First-principles data

Crystal & Symmetry & Case & experimental value & Theory & Remark & Result \\
\hline
Sr$_2$ZrTiO$_6$ & I4/m & -1.5% (110) biaxial strain & - & rigid-ion Morse (force field) & - & volume 12.9 Å³/atom \\
Cs$_2$AgV$_3$F$_{12}$ & R$\bar{3}$m & - & - & PBE+U & - & magnetic moment 0.33 μB/atom \\
4H-SiC & - & +1% [0001] uniaxial strain & unstrained SiC (4H, P63mc): hole mass = 1 m_e (density-of-states) & PBE & - & hole mass (harmonic mean over directions) 0.694 m_e; energy relative to the unstrained cell 1.687 meV/atom; uniaxial stress, positive in tension 5.121 GPa \\
Sc$_2$ZnSi & P4/mmm & - & - & SevenNet-l3i5 (machine-learned potential) & without LO-TO splitting & highest zone-center phonon 255 cm-1 \\
Sr$_2$ZrPbO$_6$ & I4/m & - & - & PBE & - & electron effective mass 0.39 m_e \\
AgIn$_2$Sn$_2$ & I4mm & -2.25% (001) biaxial strain & - & PBEsol & - & volume 23.8 Å³/atom \\
Cd$_4$SSe$_3$ & Pmmm & - & - & optB86b-vdW & doubtful & density of states within about 0.2 eV of the Fermi level 0.155 states/eV per atom \\
Ta2W3MoN6 & Amm2 & - & - & PET-MAD-S 1.6 (machine-learned potential) & - & shear modulus (Hill average) 128.9 GPa; Young's modulus (Hill average) 337.1 GPa; Poisson's ratio (Hill average) 0.308; longitudinal speed of sound in a polycrystal 5.635 km/s; transverse speed of sound in a polycrystal 2.967 km/s; elastic Debye temperature 453.4 K \\